DFT results

*AlHF<sub>2</sub> → *AlHF + *F over Ru(0001) / rev-vdW-DF2 (remark: this method puts whole depositions too far uphill) / reaction energy relative to isolated adsorbed species, without coadsorbate interactions: 0.84 eV
*Al(CH<sub>3</sub>)Br → *Al(CH<sub>3</sub>) + *Br over Mo(111) / r²SCAN+rVV10//rev-vdW-DF2 (remark: this method puts whole depositions too far uphill) / reaction energy relative to isolated adsorbed species, without coadsorbate interactions: -0.43 eV
model SiOCH: methylated a-SiO<sub>2</sub>, 2.8 Si-CH<sub>3</sub> nm⁻², 1.4 OH nm⁻², reaction O-[C3H9Si]* + SiH2(NEt2)2 → O-SiH2(NEt2)* + [C3H9Si]NEt2 (SiH2(NEt2)2 = bis(diethylamino)silane) at a full inhibitor layer of (dimethylamino)trimethylsilane (bound by SiMe3(NMe2) + H* → SiC3H9* + C2H7N; 0.7 per nm²), 1.45 nm² cell / ωB97M-V//r²SCAN+rVV10 (remark: not checked against measurements; one patch of a glass that a learned potential made; the slab may have a lower form) / E(adsorbed products) − E(separated reactants): -0.64 eV / ΔE, separated reactants → separated products: 0.04 eV